First-principles data

r2SCAN + SOC predicts that Fr2HgPo2 [C2/m, monoclinic] has a magnitude of the valence-band spin splitting of 0.00 meV, a linear-in-k valence-band spin-splitting parameter of 0.00 eV Å, a conduction-band spin splitting of 0.00 meV and a linear spin-splitting coefficient of the conduction band of 0.00 eV Å.